Simulation summary

* β-phase Si3N4(0001) with mixed surface termination, 6.0 NH2 plus 6.0 NH per nm², etch step (*N)2(*NH)Si(NH2) + HBr(g) → (*N)2(*NH)SiBr + NH3(g) (HBr replacing NH2), surface area of 1.50 nm² per cell: HSE06-D3(BJ)//r2SCAN+rVV10 (remark: r2SCAN+rVV10 missed its lab check on barriers; a higher saddle may lie on the way; the saddle covers only a later part of the step; the saddle covers only part of the step) reverse barrier from the adsorbed products 1.51 eV
* Si(110)/SiO2 system, Si dangling bond (backed by three Si, a centre of the Pb family) near the interface, 0.7 Å into the Si from interface 2, total charge 0, reaction: Si• + H2O → Si-OH + H: HISS (remark: one path at one site in one model; the bonds that change differ from those named; the released atom ends up bonded, not free; the products have a lower arrangement; not checked against measurements) activation energy of the reverse reaction 0.63 eV
* an O vacancy near the interface of amorphous SiO2 on monolayer MoS2, 2.5 Å into the amorphous SiO2 from interface 1, total charge 0, reaction: Si-Si + H2O → Si-OH + H-Si: HISS (remark: one path at one site in one model; not checked against measurements) activation energy of the reverse reaction 3.58 eV
* near-interface Si dangling bond backed by three Si, HfO2 on Si(001), 0.7 Å into the Si from interface 2, the lower (001) face of Si against HfO2, total charge 0, reaction: Si-H → bare Si + H in a nearby bond: HISS (remark: one path at one site in one model; the atom ends bonded to another, not bare; the products have a lower arrangement; the same calculation in HSE06 missed its lab check) activation energy of the reverse reaction 0.65 eV, reaction energy, ΔE 1.45 eV
* As DB (AsGaIn back-bonded) near Al2O3/In0.5Ga0.5As(001) with As termination, 1.4 Å into the In0.5Ga0.5As from interface 2, the lower As-terminated (001) face of In0.5Ga0.5As against Al2O3, total charge 0, reaction: As-H → bare As + H in a nearby bond: HISS (remark: one path at one site in one model; the bonds that change differ from those named; not checked against measurements) activation energy of the reverse reaction 1.67 eV
* triply O-backbonded Ge dangling bond near the interface of nitrogen-incorporated GeO2 on Ge(001), 5.1 Å into the amorphous GeO2 from interface 1, total charge 0, reaction: Ge• + H2 → Ge-H + H: HSE06 hybrid DFT (remark: one path at one site in one model; the end was held apart, and is no minimum; a doubtful saddle; no saddle lies above both ends; not checked against measurements) activation energy of the reverse reaction 0.00 eV
* a regular O atom near the interface of amorphous HfO2 on amorphous In2O3, 6.5 Å into the amorphous In2O3 from interface 1, total charge +1, reaction: O-H → H on another O, sought towards the channel's middle: HSE06 hybrid DFT (remark: one path at one site in one model; the products have a lower arrangement; not checked against measurements) activation energy of the reverse reaction 0.36 eV
* otherwise H-covered Si0.5Ge0.5(001)-2×1, strained to the lattice of Si (−2.0%), reaction Ge2H6(g) → GeH3* + GeH3* (dissociative adsorption) at the two atoms of one dimer (bare Ge and bare Ge), 2.36 nm² cell: HSE06-D3(BJ)//r2SCAN+rVV10 (remark: r2SCAN+rVV10 missed its lab check on barriers; one random arrangement of the alloy; other bonds change too; the product isn't quite the equation's) reverse reaction barrier 1.27 eV
* α-quartz SiO2(0001) with 9.7 geminal silanols per nm², etch step (*O)2SiF2 + HCl(g) + H2O(g) → (*O)SiClF2 + *OH + H2O(g) (HCl breaking the Si-O back bond, with H2O as the proton's relay), 1.44 nm² cell: rev-vdW-DF2//r2SCAN+rVV10 (remark: r2SCAN+rVV10 missed its lab check on barriers; a higher saddle may lie on the way; the saddle covers only a later part of the step; the saddle covers only part of the step) reverse barrier from the adsorbed products 0.46 eV
* clean (0001) surface of rhenium, etch step CCl4(g) → CCl3 (on 2 Re) + Cl (on 3 Re), where the CCl3 is held only through its Cl, with no bond from its C to the surface (CCl4 breaking its C-Cl bond), surface area of 1.05 nm² per cell: RPBE//r2SCAN+rVV10 (remark: not checked against measurements; a far lower form of the product probably exists) Ea,rev 0.88 eV
* F-terminated m-HfO2(-111) (18.3 F nm⁻²), etch step *HfF5 + *O + HF(g) + HF(g) → *HfF5-F + *O-H + HF(g) (HF splitting its H-F bond over HfF5 and O, with a second HF as the proton's relay), surface area of 1.31 nm² per cell: r2SCAN+rVV10 (remark: not checked against measurements; other bonds change too; the barrier may be largely the molecule's release from another site; the product isn't quite the equation's; the surface is metastable, as it has a lower form) reverse activation energy from an intermediate 0.52 eV
* a C dangling bond (backed by three Si) near the interface of SiO2 on the polar faces of 4H-SiC (model 4), 0.8 Å into the 4H-SiC from interface 2, the C face, (000-1), of 4H-SiC against SiO2, total charge 0, reaction: C• + H2 → C-H + H: HSE06 hybrid DFT (remark: one path at one site in one model; the products have a lower arrangement; this method missed its lab check) activation energy of the reverse reaction 0.49 eV
* Cl-terminated Si(100)-(2×1), one Cl per dimer atom, etch step Cl2(g) → Cl (near the surface, with no covalent bond to it) + Cl (on a further Si), with none of the surface's bonds parted (the first reaction of Cl2 near the Si-Ge back bond of (*Ge)SiCl3; once the site has reacted with 2 Cl2; Ge in place of three of the site's Si neighbours), surface area of 1.18 nm² per cell: HSE06-D3(BJ)//r2SCAN+rVV10 (remark: r2SCAN+rVV10 missed its lab check on barriers; a higher saddle may lie on the way; another bond may react more easily; includes the strain of a crowded layer; the product is barely a minimum) Ea,rev 0.07 eV
* near-interface V_O, monoclinic HfO2(001) on amorphous SiO2, 0.7 Å into the monoclinic HfO2 from interface 1, total charge +1, reaction: H in the O vacancy → the vacancy + H on a nearby anion: r2SCAN meta-GGA (remark: one path at one site in one model; the end is hardly a minimum; not checked against measurements) activation energy of the reverse reaction 0.02 eV, reaction energy, ΔE 3.55 eV
* a regular O atom near the interface of amorphous SiO2 on amorphous InGaZnO4 (model 2), 6.4 Å into the amorphous InGaZnO4 from interface 2, total charge +1, reaction: O-H → H on another O, sought towards the channel's middle: HISS (remark: one path at one site in one model; may include a change elsewhere in the stack; the products have a lower arrangement; not checked against measurements) activation energy of the reverse reaction 0.68 eV, reaction energy, ΔE -0.47 eV
* OH/H2O-terminated AlN(0001) (3:1 ratio, all topmost Al sites occupied), etch step *Al + *OH + HBr(g) → *Al-Br + H2O(g) (HBr turning OH into H2O), simulation cell of 1.00 nm²: rev-vdW-DF2//r2SCAN+rVV10 (remark: not checked against measurements; a higher saddle may lie on the way; other bonds change too; the polar slab has an unscreened field; the saddle covers only a later part of the step; the saddle covers only part of the step; the saddle may be that of another motion; the surface is metastable, as it has a lower form) reverse barrier from the adsorbed products 0.04 eV
* a-HfO2/a-InGa3Zn2O8 interface with a nearby oxygen vacancy, 6.3 Å into the amorphous InGa3Zn2O8 from interface 1, total charge 0, reaction: the O vacancy + H2 → 2 H on its cations: HISS (remark: one path at one site in one model; an end point may not be fully relaxed; not checked against measurements) activation energy of the reverse reaction 1.65 eV
* a-HfO2/a-In3GaZn2O8 interface with a nearby oxygen vacancy, 1.2 Å into the amorphous HfO2 from interface 2, total charge +1, reaction: H in the O vacancy → the vacancy + H on a nearby anion: HISS (remark: one path at one site in one model; the products have a lower arrangement; not checked against measurements) activation energy of the reverse reaction 0.49 eV, reaction energy, ΔE 1.48 eV
* clean Ge(001)-2×1 at an in-plane strain of −1.5%, reaction BH3(g) → BH2* + H* (dissociative adsorption) at the two atoms of one dimer (bare Ge and bare Ge), A = 2.48 nm² per surface cell: HSE06-D3(BJ)//r2SCAN+rVV10 (remark: r2SCAN+rVV10 missed its lab check on barriers; other bonds change too) reverse reaction barrier 0.17 eV
* fluorinated monoclinic ZrO2(-111), with 18.0 F per nm², etch step *ZrF4 + HF(g) → *ZrF4-F + H (on 1 O) (HF splitting its H-F bond), at a site with one Zr that starts bonded to O at 1.97, O at 1.99, O at 2.24, F at 2.02, F at 2.07, F at 2.16 and F at 2.36 Å, 1.33 nm² cell: rev-vdW-DF2//r2SCAN+rVV10 (remark: not checked against measurements; the product is barely a minimum; the surface is metastable, as it has a lower form) activation energy of the reverse reaction -0.01 eV
* an N vacancy near the interface of Al2O3 on Al0.25Ga0.75N(0001), 1.5 Å into the Al0.25Ga0.75N from interface 1, the Ga face, (0001), of Al0.25Ga0.75N against Al2O3, total charge +2, reaction: H in the N vacancy → the vacancy + H on a nearby anion: r2SCAN meta-GGA (remark: one path at one site in one model; the products have a lower arrangement; not checked against measurements) activation energy of the reverse reaction 0.81 eV, reaction energy, ΔE 1.03 eV
* fluorinated wurtzite ZnO(10-10) with 11.9 F/nm², ligand transfer F* + Al(C2H5)3 → C2H5* + AlF(C2H5)2, which hands C2H5 to a top Zn atom (originally bonded to 4 F and 1 O), surface area of 1.34 nm² per cell: RPBE//r2SCAN+rVV10 (remark: r2SCAN+rVV10 missed its lab check on barriers; a higher saddle may lie on the way; a lower path may exist; its electronic state is in doubt; the surface is metastable, as it has a lower form) reverse barrier from the adsorbed products 0.87 eV, overall barrier including desorption (largest rise from any state to a later one) 0.38 eV
* a-Al2O3/a-In3GaZn2O8 interface with a nearby oxygen vacancy, 1.3 Å into the amorphous Al2O3 from interface 1, total charge +2, reaction: H in the O vacancy + H on a nearby anion → the vacancy + H2: r2SCAN meta-GGA (remark: one path at one site in one model; an end point may not be fully relaxed; may include a change elsewhere in the stack; not checked against measurements) activation energy of the reverse reaction 0.39 eV
* a regular Al-Sn bond near the interface of amorphous Al2O3 on SnO(001), 0.7 Å into the SnO from interface 1, total charge 0, reaction: Al-Sn + H2 → Al-H + H-Sn: r2SCAN+rVV10 (remark: one path at one site in one model; not checked against measurements) activation energy of the reverse reaction 0.21 eV